Computed values

Q: What does PBEsol give for Sr2GaVO6 in Fm-3m?
A: The formation energy is -2.66 eV/atom.

Task: estimate the MACE-MPA-0 (machine-learned potential) result for AgBiO2 in R-3m.
Answer: elastic constant C44 5.99 GPa, Poisson's ratio from the Hill-averaged bulk and shear moduli 0.399, longitudinal acoustic velocity (polycrystalline average) 3.588 km s⁻¹, aggregate shear-wave velocity V_S 1.473 km s⁻¹ and elastic Debye temperature θ_D 186.3 K

Q: What does PBEsol give for ordered Mg0.5Zn0.5SiO3 in #146 (remark: doubtful: it includes the strain energy of another functional's geometry)?
A: The mixing enthalpy with respect to R32 ZnSiO3 and R32 MgSiO3 is -9.895 meV atom⁻¹.

Task: estimate the PET-OMat-S (machine-learned potential) result for ordered Hf0.25Ti0.75Si2 in #21.
Answer: arithmetic mean of the Voigt and Reuss shear moduli 98.83 GPa, E_Hill 238.3 GPa, highest Gamma-point phonon wavenumber of the calculated cell 406.4 cm-1 and mixing enthalpy with respect to Fddd TiSi2 and Fddd HfSi2 14.25 meV atom⁻¹

Task: estimate the PBEsol result for a (11-20) slab of rhombohedral molybdenum diboride (7.5 Å slab).
Answer: work function 4.80 eV

Q: What does PBE give for a (100) slab of BeLiAs in #129 (11.3 Å slab)?
A: The mean NN distance is 2.387 angstrom, the film thickness t from the outermost nuclear positions is 9.521 angstrom and the shortest interatomic distance d_min is 2.193 angstrom.

Task: estimate the PBEsol result for Al2Ga4As5N in #6.
Answer: formation energy -0.33 eV/atom

Q: What does r2SCAN give for ordered MoS0.5Se0.5Te in #156?
A: The calculated largest energy gap near the Fermi level is 0.240 eV and the calculated highest occupied to lowest unoccupied eigenvalue gap is 0.240 eV.

Q: What does PBE give for NaAgClBr in R3m?
A: The cell length a is 4.143 angstrom and the c is 19.69 angstrom.

Q: What does MACE-MPA-0 (machine-learned potential) give for a neutral silicon-on-iron antisite defect (Si(Fe)) in CoFeLa2Si2 in #115 (relative to the pure elements, supercell of 24 atoms)?
A: The defect formation energy is 0.55 eV.

Task: estimate the MACE-MPA-0 (machine-learned potential) result for lead substituting for gallium (Pb(Ga)) in ordered InGa0.5Al0.5O3 in #146 (1-in-4 replacement).
Answer: ΔE_sub 3.54 eV

Q: What does PBE give for a (100) slab of Co4Ir in #12 (3.6 Å slab)?
A: The specific surface energy is 2.26 J/m^2.

Q: What does PBEsol give for neutral interstitial aluminum (Al(i)) in aluminum (Al) (relative to the pure elements, supercell of 36 atoms)?
A: The defect formation energy is 3.11 eV.

Task: estimate the HSE06 result for ordered Hf0.25Zr0.25Ti0.5O2 in #21.
Answer: calculated band-gap energy 3.70 eV

Q: What does r2SCAN give for SnHfGe4Si2O16 in #8?
A: The formation energy is -2.30 eV/atom.

Task: estimate the MACE-MPA-0+D3(BJ) (machine-learned potential) result for TiHfMgO5 in #38.
Answer: cell volume per atom 12.4 Å³ per atom

Q: What does HSE06@PBE give for NaKGeF6 in #216?
A: The calculated band-gap energy is 8.03 eV.

Task: estimate the PBE result for ordered Si1.5Ge0.5C in #6.
Answer: average distance between Ge and its 4 nearest neighbours 2.113 angstrom and average distance between C and its 4 nearest neighbours 2.001 angstrom

Q: What does HSE06 give for a (11-20) slab of InAlGaP3 in #156 (5.9 Å slab)?
A: The ionisation energy is 5.89 eV.

Task: estimate the MACE-MPA-0 (machine-learned potential) result for a neutral yttrium-on-zinc antisite defect (Y(Zn)) in ZnY2S4 in #227 (relative to the pure elements, supercell of 28 atoms).
Answer: defect formation energy -2.36 eV

Q: What does PBE+D3(BJ) give for ordered GaTe0.25Se0.5S0.25 in #10?
A: The calculated largest energy gap near the Fermi level is 0.766 eV and the calculated highest occupied to lowest unoccupied eigenvalue gap is 0.766 eV.

Q: What does PBE give for Hf3Ta9In10 in C2/m?
A: The formation energy is 0.12 eV/atom.

Task: estimate the PET-OMAD-S (machine-learned potential) result for Sb2PS2 in #12.
Answer: formation energy -0.18 eV/atom

Task: estimate the PBE result for Co6MoTa in #123.
Answer: cell length a 3.611 angstrom and c 7.218 angstrom